DFT results

Formula; Case; Method; Result
transition state for the gas-phase protolysis reaction SiH2IOH + H2O → SiH2(OH)2 + HI; along the singlet reaction coordinate; ωB97X-D3(BJ); "interatomic distance R(H-I) of the incipient bond 2.22 Å; Mayer bond order of the developing hydrogen–iodine bond 0.27"
transition state for the gas-phase protolysis reaction SiH2INH2 + NH3 → SiH2(NH2)2 + HI; step 2 of the 2-step singlet mechanism; ωB97X-D3(BJ); "H-I bond distance (bond that forms during the reaction) 1.73 Å; H-I MBO (bond formed on reaction) 0.79"
protolysis transition state (TaI5 + (CH3)2NNH2 → Ta(CH3N(CH3)NH)I4 + HI, gas phase); step 1 of the 2-step singlet mechanism; ωB97X-D3(BJ); "H-I bond distance (bond that forms during the reaction) 2.13 Å; H-I MBO (bond formed on reaction) 0.44"